{"compound": "InSb3Te6", "space_group": "Pm", "method": "PET-MAD-S 1.6 (machine-learned potential)", "remark": "doubtful: it includes the strain energy of another functional's geometry", "heat of formation [eV atom⁻¹]": -0.22}
{"compound": "Cs2TeO2F4", "space_group": "C2/m", "method": "HSE06", "heat of formation [eV atom⁻¹]": -2.11}
{"compound": "CaRu2S5O", "space_group": "Cm", "method": "SevenNet-0 (machine-learned potential)", "heat of formation [eV atom⁻¹]": -0.70}
{"compound": "Ba3Zn4Ge2", "space_group": "C2/m", "method": "r2SCAN+SOC", "remark": "doubtful: it includes the strain energy of another functional's geometry", "heat of formation [eV atom⁻¹]": -0.45}